Calculated properties

formula, symmetry, method, remark, highest Γ-point phonon frequency [1/cm]
Rh2CoAl2, I4/mmm, PET-OMat-S (machine-learned potential), without LO-TO splitting, 356
Ti2NiAl3, R-3m, HSE06 hybrid DFT, without LO-TO splitting, 538
KBaP, F-43m, PET-MAD-S 1.6+D3(BJ) (machine-learned potential), without LO-TO splitting, 189
LaNi2In, Amm2, SevenNet-l3i5 (machine-learned potential), without LO-TO splitting, 201
Ti2WSi3C6, P3m1, PET-OMat-S (machine-learned potential), without LO-TO splitting, 779
MnCu3Al2, P4/mmm, MACE-MPA-0 (machine-learned potential), not the ground state; without LO-TO splitting, 287
Zn2PN3, Cmce, PET-OMAD-S (machine-learned potential), without LO-TO splitting, 1115
Fe7AlN2, P4/mmm, PET-OMat-S (machine-learned potential), without LO-TO splitting, 657